[PBEsol] KYHf2Se6 in Amm2: formation energy = -1.3 eV/atom
[PBE] In4AlP5 in R3m: formation energy = -0.3 eV/atom